DFT results

| Compound | System | Theory | Remark | Shift of the onset of the O K-edge absorption (relative to the same atom without the defect) [eV] | Shift of the centroid of the O K-edge absorption (relative to the same atom without the defect) [eV] |
|---|---|---|---|---|---|
| amorphous In-Zn oxide (In:Zn = 2:1) | O atom (neighbours In at 2.14 Å (which has 5 O), In at 2.19 Å (5 O), In at 2.31 Å (4 O), In at 2.54 Å (6 O); 2.1 Å from the defect) at an O vacancy (charge 0; the missing O was bonded to 3 In; nearest metals In at 1.9 Å, In at 2.0 Å, In at 2.5 Å, Zn at 3.0 Å and Zn at 3.1 Å) | r2SCAN with a full core hole | such values missed their lab check; a learned potential made the glass | -0.27 | 0.08 |